With DFT-r2SCAN, we obtain for a zinc atom occupying an indium lattice site in Rh2PtIn in I4/mmm, #139 (1/8 substitution) a ΔE_sub of 0.26 eV.

Calculations on an aluminum atom occupying a gallium lattice site in TiNb6Ga in Amm2, #38 (1/4 substitution) with PET-MAD-S 1.6 (machine-learned potential) yield a ΔE_sub of 0.12 eV.

Calculations on a mercury atom occupying a zinc lattice site in MnZnGa2 in P4/mmm, #123 (1/8 substitution) with DFT-HSE06 yield a ΔE_sub of 0.55 eV.

Calculations on a bismuth atom occupying an arsenic lattice site in GaAs (gallium(III) arsenide) in P4_2/mnm, #136 (1/16 substitution) with DFT-HSE06 yield a ΔE_sub of 1.21 eV.

With DFT-PBEsol, we obtain for an antimony atom occupying a mercury lattice site in Hg2Zn5Se7 in Imm2, #44 (1/4 substitution) a ΔE_sub of 1.71 eV.

With DFT-PBEsol, we obtain for a manganese atom occupying a titanium lattice site (site 2 of 3) in Ti3TaGa2N2 in P3m1, #156 (1/12 substitution) a ΔE_sub of 2.23 eV.

Calculations on a germanium atom occupying a silicon lattice site in HfWSi in Pnma, #62 (1/8 substitution) with PET-OMAD-S (machine-learned potential) yield a ΔE_sub of 0.53 eV.

With MACE-MPA-0 (machine-learned potential), we obtain for a nickel atom occupying an iron lattice site in Hf4FePt in P4/mcc, #124 (1/4 substitution) a ΔE_sub of -0.24 eV.

Calculations on a tin atom occupying a gallium lattice site (next to 4 Sb) in ordered GaP0.2Sb0.8 in I-4, #82 (1/20 substitution) with r2SCAN+D3(BJ) (remark: doubtful) yield a ΔE_sub of 1.12 eV.

With DFT-r2SCAN, we obtain for P substituting for C (site 2 of 2) in TiNbC in R3m (1 in 8) a ΔE_sub of 0.93 eV.

Calculations on an iridium atom occupying a tantalum lattice site in rhombohedral double perovskite Ba2BiTaO6 (1/4 substitution) with r2SCAN+rVV10 yield a ΔE_sub of 8.70 eV.

Calculations on a cadmium atom occupying an indium lattice site in AgInSe2 (silver indium diselenide) in R-3m, #166 (1/7 substitution) with MACE-MPA-0 (machine-learned potential) yield a ΔE_sub of 0.43 eV.

With DFT-r2SCAN, we obtain for a silver atom occupying a gold lattice site (11-fold site) in MgAu7Al2 in Fmmm, #69 (1/21 substitution) a ΔE_sub of 0.38 eV.

Calculations on a zinc atom occupying a molybdenum lattice site in γ-molybdenum monocarbide (1/18 substitution) with r2SCAN+SOC yield a ΔE_sub of 4.24 eV.

Calculations on a rhodium atom occupying a scandium lattice site in Sc4C3 in I-43d, #220 (1/16 substitution) with LAK (remark: doubtful: it includes the strain energy of another functional's geometry) yield a ΔE_sub of 2.31 eV.

Calculations on B substituting for C (site 1 of 2) in Nb2VCN2 in Pm (1 in 4) with DFT-PBEsol yield a ΔE_sub of 1.35 eV.

With SevenNet-l3i5 (machine-learned potential), we obtain for an aluminum atom occupying an indium lattice site (site 1 of 8) in ordered InP0.75Sb0.25 in P1, #1 (1/16 substitution) a ΔE_sub of -0.65 eV.

With DFT-PBEsol, we obtain for Ce substituting for Y in YVO4 in I41/amd (1 in 6) a ΔE_sub of 0.76 eV.

Calculations on a tin atom occupying an indium lattice site (site 2 of 2) in Sc12ZnIn3 in P4/mmm, #123 (1/6 substitution) with r2SCAN+rVV10 yield a ΔE_sub of -0.53 eV.

With DFT-PBEsol, we obtain for a germanium atom occupying a lead lattice site (site 4 of 4) in Pb4Sn2S3Se3 in P1, #1 (1/8 substitution) a ΔE_sub of 0.75 eV.

With DFT-r2SCAN, we obtain for a gallium atom occupying a silicon lattice site in K2SiAs2 in Ibam, #72 (1/10 substitution) a ΔE_sub of 0.28 eV.

With r2SCAN+rVV10, we obtain for a lead atom occupying an antimony lattice site in Bi2Sb2S3 in R-3m, #166 (1/8 substitution) a ΔE_sub of 0.58 eV.

Calculations on an arsenic atom occupying a bismuth lattice site (site 2 of 3) in BaSrMg2Bi4 in I4mm, #107 (1/20 substitution) with DFT-PBEsol yield a ΔE_sub of -0.44 eV.

Calculations on a tin atom occupying an indium lattice site (site 1 of 2) in In2AlAs3 in P6_3mc, #186 (1/16 substitution) with SevenNet-0 (machine-learned potential) yield a ΔE_sub of 0.43 eV.